Calculated properties

A 2D sheet of rhombohedral ZnPbTe2 (space group R3m) (1 monolayer) was studied in HSE06+D3 (remark: doubtful), where its ionization potential (IP) equals 5.93 eV.
Tellurium substituting for selenium (Te_Se) in tetragonal RhFeSe2 (space group P-4m2) (doped with 25% tellurium) was studied in HSE06+D3(BJ), where its mean density of states in a window of roughly ±0.4 eV centred on EF equals 0.374 states/eV per atom.
Within revTPSS, hexagonal PdTiGe (space group P-6m2) is found to have a mean density of states in a window of roughly ±0.4 eV centred on EF of 0.623 states/eV per atom.
Within PBEsol+DMFT, CoAu5In2 (space group Pm) is found to have a largest paramagnetic-state d-shell local moment at long times of 1.214 Bohr magnetons, a maximum short-time (τ = 0) d-shell moment of 1.698 Bohr magnetons and a quasiparticle mass enhancement factor m*/mb of 2.938.
L10 IrTa(110) (10.1 Å thin film) was studied in r2SCAN, where its work function Φ equals 4.69 eV.
Mercury substituting for indium (Hg_In) (site 4 of 4) in tetragonal In9LaCa2 (space group P4/mmm) (site fraction 1/18) was studied in BEEF-vdW, where its mean density of states in a window of roughly ±0.4 eV centred on EF equals 0.528 states/eV per atom.
Within MACE-MPA-0 (machine-learned potential), tetragonal Nb3ON2 (space group P4/mmm) (remark: doubtful: the cell and its end members may not have kept one structure) is found to have a formation energy referenced to the Pm-3m phases of NbO and NbN of 36.80 meV per atom.
Within GAM, Hg substituting for Al in CrAlF6 (space group P-31c) (1 in 6) (remark: doubtful: it includes the strain energy of another functional's geometry) is found to have an energy of substitution of 8.55 eV.
orthorhombic RbIO2F2(100) (space group Pca2_1) (8.4 Å thin film) was studied in PBEsol, where its ionization potential (IP) equals 6.28 eV.
A neutral hydrogen-site vacancy (V_H) in a sheet of YHBrI (36 atoms per supercell) was studied in HSE06 (remark: doubtful), where its electron affinity (EA) equals 3.03 eV.
trigonal MoW4Ta(10-10) (space group P-3m1) (11.7 Å thin film) was studied in r2SCAN, where its average nearest-neighbour interatomic distance equals 2.646 Å, its film thickness measured between the outermost atomic centers equals 10.11 Å and its shortest interatomic distance equals 2.522 Å.
Within rVV10, monoclinic Sn2CaBr6 (space group C2/m) is found to have a frequency of the lowest Γ-point optical mode (negative values denote imaginary frequencies) of 10.84 1/cm.
orthorhombic SnGe2 (space group Imma) was studied in PBEsol, where its formation enthalpy equals 0.05 eV per atom.
trigonal Sn2Ni2ScLa (space group P-3m1) was studied in optB88-vdW, where its mean density of states in a window of roughly ±0.4 eV centred on EF equals 0.661 states/eV per atom, its shear modulus (VRH average) equals 42.39 GPa, its E_Hill equals 109.7 GPa, its elastic constant C11 equals 165.3 GPa, its elastic constant C12 equals 82.75 GPa and its elastic constant C13 equals 51.35 GPa.
monoclinic In5As2Sb3 (space group Cm) was studied in PBEsol, where its shear modulus (VRH average) equals 22.46 GPa, its E_Hill equals 58.14 GPa, its Poisson's ratio (Hill) equals 0.294, its theoretical Vickers hardness (Hv, empirical model) equals 3.392 GPa, its polycrystalline longitudinal sound velocity equals 3.688 km/s and its transverse sound velocity vt of the polycrystalline aggregate equals 1.991 km/s.
rhombohedral CuRhIrBa(11-20) (space group R3m) (4.3 Å thin film) was studied in PET-OMat-S (machine-learned potential), where its E_surf equals 1.22 J/m2.
monoclinic Pt3Co7 (space group C2/m) was studied in PBEsol, where its shortest interatomic distance equals 2.500 Å.
rhombohedral Li4NaNBr2 (space group R-3m) was studied in MACE-MPA-0 (machine-learned potential), where its elastic constant C44 equals 24.26 GPa, its Poisson's ratio (Hill) equals 0.222, its polycrystalline longitudinal sound velocity equals 4.959 km/s, its transverse sound velocity vt of the polycrystalline aggregate equals 2.963 km/s and its Debye temperature from elastic wave velocities equals 382.2 K.
AgIn3P2Te2 (space group P-4m2) was studied in HSE06, where its calculated highest occupied to lowest unoccupied eigenvalue gap equals 0.765 eV.
Within HSE06, rhombohedral InLiSe2 (space group R-3m) (remark: doubtful: it includes the strain energy of another functional's geometry) is found to have a formation enthalpy of -0.92 eV per atom.
A neutral Sc-on-Sb antisite in Sc3C2Sb (space group P63/mmc) (36-atom cell) was studied in r2SCAN-L, where its mean density of states in a window of roughly ±0.4 eV centred on EF equals 0.532 states/eV per atom.
Within r2SCAN+SOC, the (001) surface of LaRhGe (space group C2/m) (5.2 Å film) is found to have a work function Φ of 2.38 eV.
orthorhombic Cr2InSc3O12 (space group Amm2) was studied in PBEsol, where its threshold energy for strong absorption (10 per micrometer) equals 2.584 eV, its reflectance R at λ = 589 nm equals 23.82 %, its real part of the complex refractive index at 589 nm equals 2.907, its extinction coefficient κ (λ = 589 nm) equals 0.001, its real part of the complex refractive index at 193 nm equals 2.176 and its extinction coefficient κ (λ = 193 nm) equals 1.163.
Within PET-MAD-S 1.6 (machine-learned potential), nitrogen substituting for sulfur (N_S) in trigonal SnPb2STe2 (space group P-3m1) (site fraction 1/4) is found to have an energy of substitution of 3.15 eV.